Calculated properties

Q: What does DFT (r2SCAN) give for an In atom (bonded to 5 O; to 6 O without the defect; 2.27 Å from the defect) at an O vacancy (charge 0; the missing O was bonded to 3 In and 1 Zn; nearest metals Zn at 1.6 Å, In at 2.0 Å, In at 2.3 Å, In at 2.5 Å and Zn at 3.0 Å) in amorphous InGaZnO4 (remark: such values missed their lab check, which had only other elements; a learned potential made the glass)?
A: The quadrupole coupling constant C_Q of ¹¹⁵In is -238 MHz and the quadrupolar asymmetry is 0.09.

Task: estimate the DFT (r2SCAN) result for an In atom (bonded to 5 O; 3.39 Å from the defect) at interstitial H (charge +1; as a hydroxyl; nearest metals Zn at 2.4 Å, Zn at 2.5 Å, In at 2.5 Å, Zn at 2.5 Å and Ga at 2.6 Å) in a-InGaZnO (In:Ga:Zn = 5:1:6) (remark: such values missed their lab check, which had only other elements; a learned potential made the glass).
Answer: quadrupole coupling constant C_Q of ¹¹⁵In -298 MHz and quadrupolar asymmetry 0.57

Q: What does HSE06 on r2SCAN geometries give for an In atom (bonded to 6 O; 3.12 Å from the defect) at interstitial H (charge -1; as a hydroxyl; nearest metals Zn at 2.4 Å, Zn at 2.4 Å, In at 2.6 Å, In at 2.7 Å and In at 2.9 Å) in a-InGaZnO (In:Ga:Zn = 3:1:2) (remark: such values missed their lab check, which had only other elements; a learned potential made the glass; the structure isn't a minimum in HSE06; it may ionize in a larger cell; metals trap two of the electrons, and in HSE06 such forms are almost never as stable as charge +1; includes a lasting rearrangement of the glass)?
A: The quadrupole coupling constant C_Q of ¹¹⁵In is 94 MHz.

Q: What does HSE06 on r2SCAN geometries give for an In atom (bonded to 5 O; to 6 O without the defect; 2.35 Å from the defect) at an O vacancy (charge 0; the missing O was bonded to 4 In; nearest metals In at 2.0 Å, In at 2.0 Å, In at 2.4 Å, In at 2.7 Å and In at 4.0 Å) in a-In₂O₃ (remark: such values missed their lab check, which had only other elements; a learned potential made the glass; it may ionize in a larger cell; the sign means little, as η is near 1)?
A: The quadrupole coupling constant C_Q of ¹¹⁵In is 242 MHz.

Q: What does LAK on r2SCAN geometries give for an In atom (bonded to 5 O at 2.00 to 2.24 Å) in amorphous In-Zn oxide (In:Zn = 5:1) (defect-free, quenched sample 2) (remark: such values missed their lab check, which had only other elements; a learned potential made the glass)?
A: The quadrupole coupling constant C_Q of ¹¹⁵In is -214 MHz.

Q: What does DFT (r2SCAN) give for an In atom (with a share of the trapped electrons; neighbours O at 2.15, 2.19, 2.23, 2.36 and 2.64 Å; nearest metal In at 3.07 Å; 3.87 Å from the defect) at interstitial H (charge -1; as a hydroxyl; nearest metals Ga at 2.5 Å, Ga at 2.6 Å, In at 2.8 Å, Ga at 3.1 Å and Ga at 3.1 Å) in a-InGaZnO (In:Ga:Zn = 2:1:1) (remark: such values missed their lab check, which had only other elements; a learned potential made the glass; it may ionize in a larger cell; metals trap two of the electrons, and in HSE06 such forms are almost never as stable as charge +1; includes a lasting rearrangement of the glass; the sign means little, as η is near 1)?
A: The quadrupole coupling constant C_Q of ¹¹⁵In is 207 MHz and the quadrupolar asymmetry is 0.90.

Task: estimate the HSE06 on r2SCAN geometries result for an In atom (bonded to 5 O at 2.09 to 2.23 Å) in amorphous In-Ga-Zn oxide (In:Ga:Zn = 2:3:1) (defect-free, quenched sample 1) (remark: such values missed their lab check, which had only other elements; a learned potential made the glass).
Answer: quadrupole coupling constant C_Q of ¹¹⁵In -199 MHz

Task: estimate the HSE06 on r2SCAN geometries result for an In atom (bonded to 6 O; 2.92 Å from the defect) at interstitial H (charge -1; as H on metal; nearest metals Zn at 1.6 Å, In at 2.1 Å, In at 2.9 Å, In at 3.0 Å and In at 3.1 Å) in a-InGaZnO (In:Ga:Zn = 4:2:3) (remark: such values missed their lab check, which had only other elements; a learned potential made the glass; usually not the lowest form at this charge).
Answer: quadrupole coupling constant C_Q of ¹¹⁵In -129 MHz

Q: What does HSE06 on r2SCAN geometries give for an In atom (bonded to 6 O; to 5 O without the defect; 2.48 Å from the defect) at interstitial H (charge -1; as a hydroxyl; nearest metals Zn at 2.2 Å, Zn at 2.3 Å, In at 2.5 Å, In at 2.6 Å and In at 2.6 Å) in amorphous In-Zn-O with In:Zn = 1:3 (remark: such values missed their lab check, which had only other elements; a learned potential made the glass; it may ionize in a larger cell; metals trap two of the electrons, and in HSE06 such forms are almost never as stable as charge +1; includes a lasting rearrangement of the glass)?
A: The quadrupole coupling constant C_Q of ¹¹⁵In is 280 MHz.

Q: What does DFT (r2SCAN) give for an In atom (bonded to 6 O; 3.77 Å from the defect) at interstitial H (charge -1; as a hydroxyl; nearest metals In at 2.6 Å, In at 2.7 Å, In at 2.7 Å, Zn at 2.9 Å and Zn at 3.1 Å) in amorphous In-Zn-O with In:Zn = 1:1 (remark: such values missed their lab check, which had only other elements; a learned potential made the glass; metals trap two of the electrons, and in HSE06 such forms are almost never as stable as charge +1; includes a lasting rearrangement of the glass)?
A: The quadrupole coupling constant C_Q of ¹¹⁵In is -103 MHz and the quadrupolar asymmetry is 0.58.

Task: estimate the LAK on r2SCAN geometries result for an In atom (with a share of the trapped electrons; neighbours O at 2.03, 2.15, 2.16 and 2.29 Å; nearest metal In at 3.01 Å; 1.93 Å from the defect) at an O vacancy (charge 0; the missing O was bonded to 4 In; nearest metals In at 1.9 Å, In at 2.1 Å, In at 2.3 Å, In at 2.3 Å and In at 3.4 Å) in a-InGaZnO (In:Ga:Zn = 10:1:1) (remark: such values missed their lab check, which had only other elements; a learned potential made the glass).
Answer: quadrupole coupling constant C_Q of ¹¹⁵In -173 MHz and quadrupolar asymmetry 0.54

Q: What does r2SCAN with semicore states give for an In atom (bonded to 5 O at 2.08 to 2.18 Å) in amorphous In-Ga-Zn oxide (In:Ga:Zn = 1:3:2) (defect-free, quenched sample 1) (remark: such values missed their lab check, which had only other elements; a learned potential made the glass)?
A: The quadrupole coupling constant C_Q of ¹¹⁵In is 174 MHz.

Q: What does DFT (r2SCAN) give for an In atom (bonded to 5 O and 1 H; to 5 O without the defect; 2.42 Å from the defect) at interstitial H (charge -1; as H on metal; nearest metals In at 1.8 Å, In at 2.3 Å, In at 2.4 Å, Zn at 2.7 Å and In at 3.4 Å) in a-InGaZnO (In:Ga:Zn = 5:1:3) (remark: such values missed their lab check, which had only other elements; a learned potential made the glass; usually not the lowest form at this charge; includes a lasting rearrangement of the glass)?
A: The quadrupole coupling constant C_Q of ¹¹⁵In is 360 MHz and the quadrupolar asymmetry is 0.41.

Q: What does HSE06 on r2SCAN geometries give for an In atom (with a share of the trapped electrons; neighbours O at 2.16, 2.22, 2.25, 2.27 and 2.61 Å; nearest metal In at 2.73 Å; 5.83 Å from the defect) at an O vacancy holding one H (charge -1; as H on metal; the missing O was bonded to 3 In and 1 Zn; nearest metals Zn at 1.6 Å, In at 2.1 Å, In at 2.2 Å, In at 3.6 Å and In at 3.7 Å) in a-InGaZnO (In:Ga:Zn = 4:1:1) (remark: such values missed their lab check, which had only other elements; a learned potential made the glass; it may ionize in a larger cell; metals trap two of the electrons, and in HSE06 such forms are almost never as stable as charge +1; includes a lasting rearrangement of the glass)?
A: The quadrupole coupling constant C_Q of ¹¹⁵In is -269 MHz and the quadrupolar asymmetry is 0.76.

Task: estimate the HSE06 on r2SCAN geometries result for an In atom (bonded to 6 O at 2.07 to 2.64 Å) in a-InGaZnO (In:Ga:Zn = 2:1:2) (defect-free, quenched sample 4) (remark: such values missed their lab check, which had only other elements; a learned potential made the glass).
Answer: quadrupole coupling constant C_Q of ¹¹⁵In 162 MHz

Q: What does LAK on r2SCAN geometries give for an In atom (bonded to 4 O; 2.87 Å from the defect) at an O vacancy (charge 0; the missing O was bonded to 2 In and 1 Ga; nearest metals Ga at 1.6 Å, In at 2.0 Å, In at 2.6 Å, In at 2.9 Å and In at 3.7 Å) in amorphous In-Ga-O with In:Ga = 3:1 (remark: such values missed their lab check, which had only other elements; a learned potential made the glass)?
A: The quadrupole coupling constant C_Q of ¹¹⁵In is -265 MHz.

Q: What does LAK on r2SCAN geometries give for an In atom (bonded to 5 O; 2.94 Å from the defect) at interstitial H (charge +1; as a hydroxyl; nearest metals Ga at 2.5 Å, Ga at 2.6 Å, In at 2.7 Å, Ga at 2.7 Å and In at 2.9 Å) in amorphous In-Ga oxide (In:Ga = 1:2) (remark: such values missed their lab check, which had only other elements; a learned potential made the glass; includes a lasting rearrangement of the glass)?
A: The quadrupole coupling constant C_Q of ¹¹⁵In is -150 MHz.

Q: What does LAK on r2SCAN geometries give for an In atom (bonded to 6 O; 3.11 Å from the defect) at interstitial H (charge -1; as a hydroxyl; nearest metals In at 2.5 Å, Zn at 2.7 Å, In at 2.7 Å, In at 2.8 Å and Zn at 3.1 Å) in a-InGaZnO (In:Ga:Zn = 3:1:1) (remark: such values missed their lab check, which had only other elements; a learned potential made the glass; it may ionize in a larger cell; metals trap two of the electrons, and in HSE06 such forms are almost never as stable as charge +1)?
A: The quadrupole coupling constant C_Q of ¹¹⁵In is -107 MHz.

Task: estimate the DFT (r2SCAN) result for an In atom (neighbours O at 2.13, 2.13, 2.14 and 2.22 Å; H at 1.75 Å; nearest metal In at 3.31 Å; 1.75 Å from the defect) at interstitial H (charge -1; as H on metal; nearest metals In at 1.8 Å, Ga at 2.7 Å, In at 2.9 Å, Ga at 3.3 Å and Ga at 3.7 Å) in amorphous In-Ga-Zn oxide (In:Ga:Zn = 2:2:1) (remark: such values missed their lab check, which had only other elements; a learned potential made the glass; usually not the lowest form at this charge; includes a lasting rearrangement of the glass).
Answer: quadrupole coupling constant C_Q of ¹¹⁵In -300 MHz and quadrupolar asymmetry 0.69